DFT results

Q: What does PET-OMat-S (machine-learned potential) give for tetragonal ordered Zr₀.₅Ti₀.₅Fe in P4/mmm?
A: The V/N is 14.4 Å³/atom.

Task: estimate the r2SCAN result for a neutral Mn vacancy (6-fold site) in Mn2RhSe4 in P1 (35-atom cell).
Answer: density of states within about 0.4 eV of the Fermi energy 0.367 states/eV per atom, spin polarization ratio near the Fermi energy -34.89 %, total spin moment per cell 1.43 μ_B and largest on-site spin moment 4.329 μ_B

Task: estimate the rev-vdW-DF2 result for Ga substituting for Sn (4-fold site) in Pt2AgSn4 in R-3m (1 in 16) (remark: doubtful: it includes the strain energy of another functional's geometry).
Answer: energy of substitution -0.30 eV

Task: estimate the HSE06 result for C on the P site (4-fold site) in rhombohedral Zn₄RbP₃ in R3̄m (1/12 substitution).
Answer: theoretical widest band gap in the vicinity of the Fermi level 1.067 eV and theoretical ε(lowest unoccupied) − ε(highest occupied) 0.000 eV